compound; case; method; remark; +3/+2 CTL referenced to the VBM of amorphous InGaZnO4 [eV]
an O vacancy with added 2 H near the interface of amorphous SiO2 on amorphous InGaZnO4; 0.8 Å into the amorphous InGaZnO4 from interface 1; DFT-r2SCAN; "one site in one model; a metastable level in HSE06; the passivant doesn't stay bonded at the defect; the same calculation in HSE06 missed its lab check"; 0.13